DFT results

bare TiN(100) vs. a-SiO₂, σ(OH) = 4.1 nm⁻², initial uptake of MoOCl4 after the inhibitor aniline (100 Pa; a layer with a one-molecule gap in each cell wherever it stays), precursor pressure at the surface 10 Pa by transition-state theory on optB88-vdW//r2SCAN+rVV10 (no better than guessing on published processes) (remark: r2SCAN+rVV10 missed its lab check on sticking probabilities; first steps on ideal surfaces, not a film's selectivity; one patch of a glass that a learned potential made; the slab has a lower form; this approach missed its lab check on selectivity; uptake on TiN(100) may be too high) -> log10(rate on TiN(100) / rate on SiO₂) at 250 °C 1.1, log10(rate on TiN(100) / rate on SiO₂) at 400 °C 1.9, log10(rate on TiN(100) / rate on SiO₂) at 550 °C 2.4